{"compound": "an isolated pair of neutral Kr and Ta atoms", "system": "lowest electronic state found, head-on collision, by centre-of-mass energy", "method": "scalar-relativistic ωB97M-V", "remark": "not checked against measurements", "classical turning point at 300 eV [Å]": 0.929, "classical turning point at 1000 eV [Å]": 0.683, "classical turning point at 3000 eV [Å]": 0.505}
{"compound": "clean (110) surface of tungsten", "system": "reaction WCl5 → WCl4* + Cl* at a full inhibitor layer of acetic acid (bound by AcOH → C2H3O2* + ½ H2; 7.4 per nm²), 1.48 nm² cell, gas at 10 Pa", "method": "transition-state theory on rev-vdW-DF2//r²SCAN+rVV10", "remark": "not checked against measurements; from a constrained structure, not a true saddle; the adsorbed precursor is ionized, so this holds only at about one per cell; with estimated vibrations", "common logarithm of the forward reaction rate coefficient (per second, from the adsorbed state) at 400 °C": -28.3}
{"compound": "monoclinic zirconium oxide", "space_group": "P21/c", "system": "substitutional titanium impurity at the zirconium site", "method": "DD-RSH-CAM", "remark": "less sure for a partly filled d or f shell; this method missed its lab check", "(0/1-) acceptor level above the valence band [eV]": 4.12, "(0/1-) acceptor level below the conduction band [eV]": 2.17, "(1-/2-) double acceptor level above the valence band [eV]": 5.80, "(1-/2-) double acceptor level below the conduction band [eV]": 0.49}
{"compound": "beta-trisilicon tetranitride", "system": "substitutional arsenic impurity at the nitrogen site, charge +2, on the N site with 3 Si at 1.73 Å, atom: N with 3 Si at 1.89 Å and 1 As at 2.05 Å, 2.0 Å from the defect", "method": "PBEsol ΔSCF on r²SCAN geometries", "remark": "such values missed their lab check", "ΔEB(N 1s) relative to the same site in the perfect lattice [eV]": 2.69, "N 1s core-level binding energy shift relative to the average over N sites in the perfect crystal [eV]": 2.40}
{"compound": "gas-phase ion-pair dissociation e⁻ + BO2 → BO⁻ + O⁺ + e⁻", "method": "PBE0-D3(BJ)//ωB97X-D3(BJ)", "remark": "not checked against measurements", "thermodynamic threshold energy at 0 K [eV]": 17.08}
{"compound": "O-decorated Σ9 (114)[1-10] symmetric tilt grain boundary in fcc Cu", "system": "interstitial, 3.69 solute atoms per nm²", "method": "r²SCAN + Landauer transport", "remark": "this method missed its lab check on pure metals' clean boundaries; a lower structure may exist; may not be converged", "RA_doped − RA_clean [fΩ m²]": 0.304, "AR [fΩ m²]": 0.421, "1 − T̄ (T̄ = mean electron transmission probability) [%]": 32.3, "area-normalised Landauer conductance, G/A [×10¹⁵ S/m²]": 0.7668}
{"compound": "vacuum-separated Hf0.5Zr0.5O2 (100) slab containing 6 cation planes and constructed from the nonpolar orthorhombic structure (space group Pbcn)", "system": "indexed on a 4.9 × 5.7 × 5.2 Å cell, Hf and Zr in alternate planes, at -3% biaxial strain, bare", "method": "r²SCAN+rVV10", "remark": "not checked against measurements; the film left that phase as it relaxed, and what it became depends on the search", "d_1,2 (cation layers numbered from the surface, mean of both surfaces) [Å]": 2.225, "d_2,3 (cation layers numbered from the surface, mean of both surfaces) [Å]": 2.782, "d_3,4 (cation layers numbered from the surface, mean of both surfaces) [Å]": 2.268}
{"compound": "a regular O atom near the interface of amorphous Al2O3 on amorphous InGa3Zn2O8", "system": "1.2 Å into the amorphous Al2O3 from interface 2, total charge +1, reaction: O-H → H on another O, sought towards the channel's middle", "method": "r2SCAN", "remark": "one path at one site in one model; not checked against measurements", "forward activation energy [eV]": 0.88}
{"compound": "amorphous In-Ga-Zn oxide (In:Ga:Zn = 1:1:2)", "system": "Zn atom (bonded to 4 O; 3.00 Å from the defect) at interstitial H (charge +1; as a hydroxyl; nearest metals Zn at 2.5 Å, Zn at 2.6 Å, Zn at 2.6 Å, Zn at 2.9 Å and Zn at 3.0 Å)", "method": "LAK on r²SCAN geometries", "remark": "such values missed their lab check; a learned potential made the glass; includes a lasting rearrangement of the glass", "⁶⁷Zn quadrupolar coupling constant C_Q [MHz]": -19.6}
{"compound": "reaction Ni(iPr-dad)* → Ni(CH3CH(CH3)NCHCHNC(CH3)CH3)* + H* on Al/Ni-terminated NiAl(110)", "system": "iPr-dad: 1,4-diisopropyl-1,4-diazabutadiene", "method": "r²SCAN+rVV10//rev-vdW-DF2", "remark": "the same calculation in rev-vdW-DF2 missed its lab check", "activation energy from the adsorbed reactant [eV]": 0.53}
{"compound": "amorphous C96H54 (a-C:H, [H] = 36 at.%)", "system": "one H2O molecule, at one cell's bottleneck, in a ring of 21 C atoms, centred 1.31 Å from the nearest atom of the undisturbed glass, closest contact H to C 1.73 Å", "method": "transition-state theory on r²SCAN+rVV10", "remark": "not checked against measurements; the glass is a bond-switching model; for the intact gas, which may also react with the glass; uncertain by an order of magnitude or more; a real film may be far more permeable", "cell-specific log10 permeability (mol/(m s Pa), dilute gas, T = 200 °C)": -24.9, "cell-specific log10 permeability (mol/(m s Pa), dilute gas, T = 400 °C)": -22.0}
{"compound": "4H-carborundum", "system": "substitutional rhodium impurity at the carbon site, 4H polytype, quasi-cubic (k) C site, charge +1, no free-carrier scattering, 1e20 defects/cm³, averaged over directions", "method": "r²SCAN + T-matrix and Boltzmann transport", "remark": "this method missed its lab check on dopants that give free carriers; the defect's scattering is probably a little low", "lattice thermal conductivity at room temperature with a boundary scattering length of 20 nm [W/m·K]": 23.3, "lattice thermal conductivity at room temperature with a boundary scattering length of 100 nm [W/m·K]": 46.5, "lattice thermal conductivity at room temperature with a boundary scattering length of 1000 nm [W/m·K]": 71.9}
{"compound": "α-quartz silicon dioxide", "space_group": "P3221", "system": "hydrogen at an interstitial site, charge +1, C1 symmetry, local vibrational mode: the 2nd highest of 2, a bend or wag of H across its bond to O", "method": "RPBE at r²SCAN's lattice", "remark": "may depend on the cell's size and k-points", "harmonic frequency ω [1/cm]": 1273}
{"compound": "titanium disilicide", "space_group": "Fddd", "system": "substitutional rhenium impurity at the titanium site, with a the shortest axis and c the longest", "method": "RPBE + defect scattering theory", "remark": "not checked against measurements", "direction-averaged residual resistivity per atomic percent in the dilute limit [μΩ cm per at.%]": 12.2}
{"compound": "the reaction CH3CH2CH2* → CH3CHCH2* + H* on Rh(111)", "method": "r²SCAN+rVV10//rev-vdW-DF2", "remark": "not checked against measurements; the slab's lower magnetic state isn't used", "reaction energy with each species adsorbed separately [eV]": -0.51}
{"compound": "the reaction RhH(PF3)4(g) + SiH3N(CH3)2(g) → RhSi(s) + 4 PF3(g) + CH3NCH2(g) + 5/2 H2(g)", "method": "optB88-vdW//rev-vdW-DF2", "remark": "this method missed its lab check, putting depositions too far uphill", "reaction energy without zero-point or thermal corrections [eV]": 1.69, "reaction free energy ΔG(T = 200 °C, pi = 1 bar for each gas) [eV]": -2.49, "reaction free energy ΔG(T = 300 °C, pi = 1 bar for each gas) [eV]": -3.25, "reaction free energy ΔG(T = 400 °C, pi = 1 bar for each gas) [eV]": -4.01}
{"compound": "OH-terminated amorphous TiO2 (4.1 OH nm⁻²)", "system": "reaction Ru(tmm)(CO)3 → Ru(tmm)(CO)2* + CO (Ru(tmm)(CO)3 = tricarbonyl(trimethylenemethane)ruthenium) at a full inhibitor layer of pyridine (bound by pyridine + H* → C5H6N*; 1.4 per nm²), 1.46 nm² cell, gas at 10 Pa", "method": "transition-state theory on HSE06-D3(BJ)//r²SCAN+rVV10", "remark": "not checked against measurements; an unconfirmed saddle; one patch of a glass that a learned potential made; the reference layer relaxed to a lower form; the separated products may be too high; with estimated vibrations", "log10 of the site-normalized net reaction rate in s⁻¹ at 150 °C, with competing channels neglected": -12.5, "log10 of the site-normalized net reaction rate in s⁻¹ at 250 °C, with competing channels neglected": -10.3, "log10 of the site-normalized net reaction rate in s⁻¹ at 350 °C, with competing channels neglected": -8.7}
{"compound": "AuCd3", "space_group": "P63cm", "system": "r2SCAN structure", "method": "LAK + Boltzmann transport with a constant mean free path", "remark": "not checked against measurements", "transverse orbital magnetoresistance Δρ/ρ at Bλ = 100 T nm (averaged over three axes) [%]": 9.8, "transverse orbital magnetoresistance Δρ/ρ at Bλ = 1000 T nm (averaged over three axes) [%]": 120, "orbital LMR at B × MFP = 100 T nm (mean of three axes) [%]": 5.2, "orbital LMR at B × MFP = 1000 T nm (mean of three axes) [%]": 45}
{"compound": "gas-phase reaction tmeda → 2 CH3N(CH2)CH3", "system": "tmeda: tetramethylethylenediamine", "method": "RPBE//PBE0-D3(BJ)", "remark": "not checked against measurements", "298 K enthalpy of reaction [kJ/mol]": 223.6}
{"compound": "one Fe atom on free-standing pristine monolayer 1T-PtS2", "system": "where it lands, in a periodic sheet of 48 atoms", "method": "HSE06+rVV10 on r²SCAN+rVV10 geometries", "remark": "the spin state depends on the k-mesh", "ε_HOMO relative to E_vac on the atom's side [eV]": -5.20, "LUMO level, with the atom-side vacuum level as zero [eV]": -4.48}
{"compound": "tetragonal lead titanium oxide", "system": "chlorine at an interstitial site", "method": "HSE06", "remark": "a lower state may be missing; the guest may have taken a host atom's site; this method missed its lab check", "max. stable charge state q [e]": 1, "lower limit of the stable charge states [e]": -1}
{"compound": "aluminium nitride", "space_group": "P63mc", "system": "ordered alloy formed by replacing 1 out of every 8 N atoms with C, wurtzite structure, neutral Al8N7C cell of symmetry Cm, in tension along [0001], other stresses relaxed", "method": "PBEsol", "remark": "the cell distorts with no load, and only one orientation of that was followed", "true stress σ at a tensile strain of 1% [GPa]": 2.72, "true stress σ at a tensile strain of 2.5% [GPa]": 7.41, "true stress σ at a tensile strain of 5% [GPa]": 15.7, "true stress σ at a tensile strain of 7.5% [GPa]": 23.6, "true stress σ at a tensile strain of 10% [GPa]": 30.7, "true stress σ at a tensile strain of 12.5% [GPa]": 36.1}
{"compound": "Rh8Zn5B4", "space_group": "Cmmm", "system": "r2SCAN structure, axes c < a < b", "method": "HSE06", "Fermi velocity averaged over the Fermi surface [×10⁵ m/s]": 7.19}
{"compound": "amorphous multicomponent oxide with In, Ga and Zn cations in a mole ratio of 5:1:6", "system": "O atom (bonded to 1 Ga and 3 Zn; to 3 Zn without the defect; 2.78 Å from the defect) at interstitial H (charge -1; as H on metal; nearest metals Zn at 1.7 Å, In at 2.0 Å, In at 2.6 Å, Zn at 3.0 Å and Ga at 3.1 Å)", "method": "LAK on r²SCAN geometries", "remark": "such values missed their lab check; a learned potential made the glass; usually not the lowest form at this charge", "electric quadrupole coupling constant C_Q of the O-17 nucleus [MHz]": 1.58}